DFT results

transition-state theory on optB88-vdW//r²SCAN+rVV10 run on bare W(110), reaction [C5H14NSi]* + Ta(NMe2)5 → NMe2* + [C5H14NSi]Ta(NMe2)4* (Ta(NMe2)5 = pentakis(dimethylamido)tantalum) at a full inhibitor layer of (dimethylamino)trimethylsilane (bound by SiMe3(NMe2) → SiC5H14N* + ½ H2; 2.0 per nm²), 1.48 nm² cell, gas at 10 Pa (remark: not checked against measurements; from a constrained structure, not a true saddle; with estimated vibrations) finished: log10 of the rate constant of the reaction from the adsorbed state in s⁻¹ (250 °C) = -33.0
transition-state theory on optB88-vdW//r²SCAN+rVV10 run on amorphous Al2O3 film surface with an areal OH density of 7.2/nm², reaction O-[C3H9Si]* + Ru(EtCp)2 → O-Ru(EtCp)* + [C3H9Si]EtCp (Ru(EtCp)2 = bis(ethylcyclopentadienyl)ruthenium) at a full inhibitor layer of (dimethylamino)trimethylsilane (bound by SiMe3(NMe2) + H* → SiC3H9* + C2H7N; 2.7 per nm²), less one molecule per cell,, supercell area 1.11 nm², p_gas = 10 Pa (remark: not checked against measurements; one patch of a glass that a learned potential made; the slab has a lower form; with estimated vibrations) finished: log10 of the rate constant of the reaction from the adsorbed state in s⁻¹ (250 °C) = -21.2
transition-state theory on rev-vdW-DF2//r²SCAN+rVV10 run on bare Cu(111), reaction [C5H4N]* + Ru(tmm)(CO)3 → [C5H4N]Ru(tmm)(CO)2* + CO (Ru(tmm)(CO)3 = tricarbonyl(trimethylenemethane)ruthenium) at a full inhibitor layer of pyridine (bound by pyridine → C5H4N* + ½ H2; 4.7 per nm²), less one molecule per cell,, 1.48 nm² cell, gas at 10 Pa (remark: not checked against measurements; from a constrained structure, not a true saddle; with estimated vibrations) finished: log10 of the rate constant of the reaction from the adsorbed state in s⁻¹ (250 °C) = -17.4
transition-state theory on rev-vdW-DF2//r²SCAN+rVV10 run on hydroxylated (-111) surface of monoclinic ZrO2, with 4.5 bridging OH groups per nm², reaction Zr(NMe2)4 → Zr(NMe2)3* + NMe2* (Zr(NMe2)4 = tetrakis(dimethylamido)zirconium) at a full inhibitor layer of bis(dimethylamino)dimethylsilane (bound by SiMe2(NMe2)2 + H* → SiC4H12N* + C2H7N; 2.3 per nm²), supercell area 1.33 nm², p_gas = 10 Pa (remark: not checked against measurements; from a constrained structure, not a true saddle; the reference layer relaxed to a lower form; with estimated vibrations) finished: log10 of the rate constant of the reaction from the adsorbed state in s⁻¹ (250 °C) = -47.8
transition-state theory on HSE06-D3(BJ)//r²SCAN+rVV10 run on amorphous SiO2 with a methylated surface, used as a model of SiOCH, having 2.8 Si-CH3 and 1.4 OH per square nanometer, reaction O-[C5H13O2Si]* + MoO2Cl2 → O-MoO2Cl* + [C5H13O2Si]Cl at a full inhibitor layer of trimethoxy(propyl)silane (bound by Si(nPr)(OMe)3 + H* → SiC5H13O2* + CH4O; 0.7 per nm²), supercell area 1.45 nm², p_gas = 10 Pa (remark: not checked against measurements; one patch of a glass that a learned potential made; the slab may have a lower form; with estimated vibrations) finished: log10 of the rate constant of the reaction from the adsorbed state in s⁻¹ (400 °C) = 2.8
transition-state theory on rev-vdW-DF2//r²SCAN+rVV10 run on clean (100) surface of TiN, reaction [C4H7O]* + Ru(dmbd)(CO)3 → [C4H7O]Ru(dmbd)(CO)2* + CO (Ru(dmbd)(CO)3 = tricarbonyl(2,3-dimethylbutadiene)ruthenium) at a full inhibitor layer of butanal (bound by butanal → C4H7O* + ½ H2; 5.6 per nm²), less one molecule per cell,, supercell area 1.78 nm², p_gas = 10 Pa (remark: not checked against measurements; from a constrained structure, not a true saddle; its electronic state is in doubt; with estimated vibrations) finished: log10 of the rate constant of the reaction from the adsorbed state in s⁻¹ (250 °C) = -26.1
transition-state theory on optB88-vdW//r²SCAN+rVV10 run on amorphous TiO2 film surface with an areal OH density of 4.1/nm², reaction Ru(tmm)(CO)3 → Ru(tmm)(CO)2* + CO (Ru(tmm)(CO)3 = tricarbonyl(trimethylenemethane)ruthenium) at a full inhibitor layer of butanethiol (bound by BuSH + OH* → C4H9S* + H2O; 2.7 per nm²), supercell area 1.46 nm², p_gas = 10 Pa (remark: not checked against measurements; one patch of a glass that a learned potential made; with estimated vibrations) finished: log10 of the rate constant of the reaction from the adsorbed state in s⁻¹ (250 °C) = -6.5
transition-state theory on HSE06-D3(BJ)//r²SCAN+rVV10 run on a-Si3N4 with 4.3 NH2/nm² and 4.3 NH/nm², reaction [C4H7O2]* + Hf(NMe2)4 → NMe2* + [C4H7O2]Hf(NMe2)3 (Hf(NMe2)4 = tetrakis(dimethylamido)hafnium) at a full inhibitor layer of butanoic acid (bound by nPrCOOH + NH2* → C4H7O2* + NH3; 4.3 per nm²), less one molecule per cell,, supercell area 1.16 nm², p_gas = 10 Pa (remark: not checked against measurements; a higher saddle may lie on the way; its edge-sharing tetrahedra may be unusually reactive; one patch of a glass that a learned potential made; the slab has a lower form; with estimated vibrations) finished: log10 of the rate constant of the reaction from the adsorbed state in s⁻¹ (250 °C) = -21.3
transition-state theory on ωB97M-V//r²SCAN+rVV10 run on amorphous HfO2 film surface with an areal OH density of 6.7/nm², reaction O-H* + HfCp2Me2 → O-Hf(C5H5)Me2* + CpH (HfCp2Me2 = bis(cyclopentadienyl)dimethylhafnium) at a full inhibitor layer of acetylacetone (enol) (bound by Hacac + OH* → C5H7O2* + H2O; 3.3 per nm²), less one molecule per cell,, supercell area 1.19 nm², p_gas = 10 Pa (remark: not checked against measurements; from a constrained structure, not a true saddle; one patch of a glass that a learned potential made; with estimated vibrations) finished: log10 of the rate constant of the reaction from the adsorbed state in s⁻¹ (250 °C) = -30.3
transition-state theory on rev-vdW-DF2//r²SCAN+rVV10 run on Ru(0001) (clean surface), reaction [C4H4S]* + Ru(tmm)(CO)3 → [C4H4S]Ru(tmm)(CO)2* + CO (Ru(tmm)(CO)3 = tricarbonyl(trimethylenemethane)ruthenium) at a full inhibitor layer of thiophene (bound by thiophene → C4H4S*; 2.5 per nm²), less one molecule per cell,, supercell area 1.57 nm², p_gas = 10 Pa (remark: not checked against measurements; from a constrained structure, not a true saddle; the top may be a constrained point on the way into the layer; with estimated vibrations) finished: log10 of the rate constant of the reaction from the adsorbed state in s⁻¹ (250 °C) = 7.4
transition-state theory on ωB97M-V//r²SCAN+rVV10 run on 4H-SiC(0001) surface with each outermost Si atom capped by a single H, reaction Si-H* + MoO2Cl2 → Si-MoO2Cl* + HCl, supercell area 0.98 nm², p_gas = 10 Pa (remark: r2SCAN+rVV10 missed its lab check on sticking probabilities; a lower path may exist; on the hexagonally stacked one of this polytype's two terraces; with estimated vibrations) finished: log10 of the rate constant of the reaction from the adsorbed state in s⁻¹ (250 °C) = -15.0
transition-state theory on optB88-vdW//r²SCAN+rVV10 run on Mo(110) (clean surface), reaction [C6H17N2Si]* + MoCp2H2 → H* + [C6H17N2Si]MoH(C5H5)2* (MoCp2H2 = bis(cyclopentadienyl)dihydridomolybdenum) at a full inhibitor layer of bis(dimethylamino)dimethylsilane (bound by SiMe2(NMe2)2 → SiC6H17N2* + ½ H2; 2.0 per nm²), supercell area 1.54 nm², p_gas = 10 Pa (remark: not checked against measurements; a structure isn't fully relaxed; from a constrained structure, not a true saddle; other bonds change too; with estimated vibrations) finished: log10 of the rate constant of the reaction from the adsorbed state in s⁻¹ (250 °C) = -15.8